First-principles data

According to r²SCAN, trigonal Ni$_{6}$Sc$_{2}$Si (P$\bar{3}$m1, trigonal) has an unscreened intraband plasma energy of 3.64 eV, a minimum principal-axis bare plasma energy ħω_p,min of 2.97 eV, a lowest plasmon energy of 14.24 eV, a −ε′/ε″ (633 nm) of 0.26, a solar energy absorption of an opaque layer of 37 % and a light transmittance τ$_{v}$ of a 10 nm layer of 21 %.
At the r2SCAN+rVV10 level, Rb4La3PuSe8 (R-3m) shows a μ_0M_s of 0.11 T.
At the r²SCAN level, orthorhombic BeZnSe$_{2}$ (Pmn2$_{1}$, orthorhombic) shows a bulk modulus divided by modulus of rigidity of 1.80, a speed of sound (longitudinal) of 5.05 km/s, a v$_{t}$ of 2.86 km/s, a mean sound velocity v$_{m}$ of 3.18 km/s, a Debye temperature of 349 K and a κ$_{min}$ of 0.82 W m⁻¹ K⁻¹.
At the r2SCAN + SOC level, tetragonal CuFr$_{2}$BrCl$_{6}$ (I4/mmm, tetragonal) shows a magnitude of the valence-band spin splitting of 0.00 meV, a valence-band spin-splitting constant of 0.00 eV Å, a spin-orbit-induced spin splitting in the conduction band of 0.00 meV and a linear spin-splitting coefficient of the conduction band of 0.00 eV Å.
At the r²SCAN level, tetragonal Nb$_{3}$Ta$_{5}$ (P4/mmm, tetragonal) shows a free-carrier plasma frequency of 8.04 eV, an RMS Fermi velocity of 5.88 ×10⁵ m/s, a ρ·λ of 4.71 ×10⁻¹⁶ Ω m², a plasma frequency along the direction where it is lowest of 7.50 eV, a maximum plasma frequency of 8.30 eV and a ρλ product along the best axis of 4.32 ×10⁻¹⁶ Ω m².
According to r²SCAN, triclinic Mg$_{7}$H$_{4}$As$_{6}$O$_{24}$ (P$\bar{1}$, triclinic) has a mean Bader charge on magnesium atoms of 1.78 e, a mean Bader charge on hydrogen atoms of 0.65 e, a mean Bader charge on arsenic atoms of 2.87 e and a mean Bader charge on oxygen atoms of -1.35 e.
At the r2SCAN+U+rVV10 level, orthorhombic NH$_{4}$MnPO$_{4}$·H$_{2}$O (Pnma, orthorhombic) shows a largest magnetic moment from the spin density integrated over an atomic sphere of 4.22 μ_B and an energy difference E$_{non}$-AM − E$_{AM}$ between the most stable non-altermagnetic and altermagnetic orders of 0.0 meV per magnetic atom.
At the r²SCAN level, rhombohedral IrCo (R$\bar{3}$m, rhombohedral) shows a Co 3d partial density of states at the Fermi level per eV per Co atom of 1.34 and an Ir 5d partial density of states at the Fermi level per eV per Ir atom of 0.66.